DFT results

Mo (Im-3m, cubic), pair of Cl atoms, each substituting for Mo,, 108-site supercell, 3.01 Å apart, on lattice sites 3.15 Å apart, sharing no host neighbours; r2SCAN (remark: this method missed its lab check on indium's pairs in Cu and Ag); binding energy (positive for attraction) 0.918 eV
Ru (P63/mmc, hexagonal), C-Cl pair, with C interstitial and Cl substituting off-center for Ru,, 96-site supercell, 2.46 Å apart, sharing no host neighbours, C beside 5 Ru, Cl beside 3 Ru; RPBE on rescaled r2SCAN geometries (remark: not checked against measurements; may include binding to the vacancy beside Cl; the interaction reaches far, so further shells and periodic images may matter); binding energy (positive for attraction) 0.479 eV